Computed values

Calculations on Cs2Na2USe4 (C2/m) with HSE06 yield a computed smallest valence-to-conduction band separation at the same k-point of 2.62 eV.

With r2SCAN, we obtain for KGdW2O8 (C2/c) a computed smallest valence-to-conduction band separation at the same k-point of 3.62 eV and a computed band gap including spin-orbit coupling of 3.54 eV. In the lab, it shows a band gap of 4.05 eV.